Computed values

* Ni6GaSi2 in P-62m: PET-OMat-S (machine-learned potential) arithmetic mean of the Voigt and Reuss shear moduli 74.64 GPa, Hill-averaged Young's modulus 197.6 GPa, elastic tensor component C$_{11}$ 307.1 GPa, elastic tensor component C$_{12}$ 152.9 GPa, elastic tensor component C$_{13}$ 146.9 GPa, elastic tensor component C$_{33}$ 209.1 GPa
* B$_{2}$NP in Cm, no. 8: GFN1-xTB (tight binding) arithmetic mean of the Voigt and Reuss shear moduli 94.20 GPa, Hill-averaged Young's modulus 242.6 GPa, VRH Poisson's ratio 0.288, isotropic aggregate V$_{P}$ 10.60 km s⁻¹, transverse sound velocity v$_{t}$ of the polycrystalline aggregate 5.786 km s⁻¹, Debye temperature from elastic constants 897.0 K